First-principles data

crystal, symmetry, case, method, remark, result, measured
PbSi4C3Ge2, R3m, -, r2SCAN, -, electronic DOS in a window of about ±0.2 eV centered on the Fermi energy 0.140 states/eV per atom, -
TaVO5, P2_1/m, "+3% biaxial strain in the (010) plane, other dimensions held", r2SCAN, -, hole effective mass m_h* harmonically averaged over directions 2.570 m₀; strain energy 21.98 meV/atom; average in-plane stress (tensile positive) 8.564 GPa, -
MoReTe4, P-6m2, at 0.5 GPa, HSE06, -, maximum local spin moment 0.951 μ_B, -
2H-SiC, P63mc, "at 12 GPa, started as wurtzite", PET-OMat-S (machine-learned potential), -, enthalpy difference with respect to form 1 of the P63mc structure 4.60 meV/atom, -
ordered GeS0.4Se0.6, R-3m, -, PBEsol, -, ΔH_f -0.31 eV per atom, -
GeCuPF, P4/mmm, -, PBEsol, -, electronic DOS in a window of about ±0.2 eV centered on the Fermi energy 0.156 states/eV per atom; average v_F 11.34 10⁵ m/s; G_Hill 48.72 GPa; isotropic Young's modulus in the Voigt–Reuss–Hill (VRH) scheme 124.9 GPa; single-crystal elastic constant C11 140.0 GPa; single-crystal elastic constant C12 51.94 GPa, -
monoclinic NaOH, P21/m, +1% biaxial strain in the (001) plane, PBE+D4, -, electron effective mass m* 0.47 m₀, -
simple cubic bismuth, Pm-3m, -, PW91, -, electronic DOS in a window of about ±0.2 eV centered on the Fermi energy 0.533 states/eV per atom; average v_F 17.63 10⁵ m/s, -
Nb5N6, P6_3/mcm, -, LDA, doubtful: it includes the strain energy of another functional's geometry, ΔH_f -1.74 eV per atom, -
Cs2AgBiIBr5, I4mm, at 4 GPa, PBEsol, -, hole effective mass m_h* harmonically averaged over directions 0.266 m₀, -
InAlP2, P-4m2, +0.8% uniaxial strain along [001], PBEsol, -, a-axis lattice constant 3.997 angstrom; lattice parameter c 5.710 angstrom; ρ 3.709 g/cm3; mean NN distance 2.422 angstrom; shortest Al–neighbor distance in the first coordination shell 2.386 angstrom; distance from aluminum to the furthest atom in its first coordination sphere 2.386 angstrom, -
La2ScRuO6, Fm-3m, -, rSCAN, -, electronic DOS in a window of about ±0.2 eV centered on the Fermi energy 0.310 states/eV per atom; spin polarisation in the vicinity of the Fermi level -99.64 %; maximum local spin moment 0.798 μ_B, -
GaVC2, Cm, +1.5% biaxial strain in the (001) plane, PBEsol, -, calculated electronic band gap 0.33 eV, -
BiVO4, P4/nbm, -1% biaxial strain in the (001) plane, MACE-MPA-0 (machine-learned potential), -, strain energy 1.264 meV/atom; average in-plane stress (tensile positive) -1.555 GPa, -
WS2, P63/mmc, +3% uniaxial strain along [1-100], GFN1-xTB (tight binding), -, calculated minimum direct band gap 1.940 eV, "unstrained WS2 (P63/mmc): smallest direct gap 1.98 eV (300 K, A exciton transition energy, exciton binding not added)"
CdMnSSe, Cm, -, PBEsol, doubtful: the gap is so narrow that the bands may be inverted, hole effective mass m_h* harmonically averaged over directions 0.169 m₀, -
SrCo2Nb2O9, Cmc2_1, -, PBE+U, -, volume 13.2 Å³ per atom, -
BiInSe3, -, two-dimensional crystal, TPSS, doubtful, CBM depth below vacuum 4.51 eV, -
Pb2SeTe, P4/mmm, "+1.5% uniaxial strain along [110], other dimensions held", PBE, -, mean NN distance 3.204 angstrom; shortest Se–neighbor distance in the first coordination shell 3.204 angstrom; distance from selenium to the furthest atom in its first coordination sphere 3.253 angstrom, -
NaLiTa2O6, Pmm2, -, SevenNet-0+D3(BJ) (machine-learned potential), -, ΔH_f -2.70 eV per atom, -
Pt4S3Se3Te2, Pm, +0.8% uniaxial strain along [010], r2SCAN, -, calculated electronic band gap 0.00 eV, -
B2 ruthenium monosilicide, -, +2.4% shear strain between [001] and [110], PBEsol, -, min. optical phonon freq. at Γ (imag. as negative) 210.3 cm-1, -
Al4Hf3C6, R-3m, "+1.5% biaxial strain in the (0001) plane, other dimensions held", PET-OMat-S (machine-learned potential), -, strain energy 8.345 meV/atom; average in-plane stress (tensile positive) 7.155 GPa, -
In2GaS3, Immm, -1.5% biaxial strain in the (001) plane, PBE, -, calculated electronic band gap 0.00 eV, -